Calculated properties

| Crystal | Symmetry | Case | Theory | Remark | Result |
|---|---|---|---|---|---|
| amorphous InGaO_x (In/Ga = 3/1) | - | 18 non-hydroxyl O atoms (those within 4 Å of the defect) at an O vacancy holding two H (charge +2; as one H on metal and a hydroxyl; the missing O was bonded to 2 In and 2 Ga; nearest metals Ga at 2.0 Å, In at 2.2 Å, Ga at 2.2 Å, In at 2.7 Å and Ga at 3.4 Å) | r²SCAN | not checked against measurements; a learned potential made the glass; without the cell's charged background, about 0.2 eV higher per unit of positive charge | average initial-state O 1s core-level binding energy shift relative to the same atoms in the defect-free structure 0.19 eV |
| clean (111) surface of cubic bixbyite In2O3 following hydrogen adsorption to a coverage of 13.5 atoms/nm² | - | reaction 1/2 H2(g) → H(surface), 1.78 nm² cell | rev-vdW-DF2//r2SCAN+rVV10 | not checked against measurements; a rebuilt layer, which a real surface needn't reach; electrons probably enter the slab's conduction band, so it's sensitive to the cell and method | mean ΔE_rxn from zero up to this coverage -0.13 eV; mean ΔE_rxn from 10.1 nm⁻² up to this coverage 0.39 eV |
| rutile GeO2 | P42/mnm | S on O's site, neutral, 1e20 defects/cm³, 300 K, relaxation-time approximation | HSE06 (partly with r2SCAN force constants) + T-matrix and Boltzmann transport | the same calculation in r2SCAN missed its lab check | ν at 50% cumulative κ_L 4.0 THz; mean free path below which phonons carry 50% of the heat 49 nm |
| a-InGaZnO (In:Ga:Zn = 1:3:2) | - | Zn atom (bonded to 4 O; 3.55 Å from the defect) at an O vacancy holding two H (charge +2; as one H on metal and a hydroxyl; the missing O was bonded to 2 Ga and 1 Zn; nearest metals Ga at 1.9 Å, Ga at 2.0 Å, Zn at 2.9 Å, Ga at 3.3 Å and Ga at 3.3 Å) | r²SCAN | such values missed their lab check; a learned potential made the glass | ⁶⁷Zn NMR quadrupolar coupling parameter C_Q -34.0 MHz; quadrupole asymmetry parameter η 0.34 |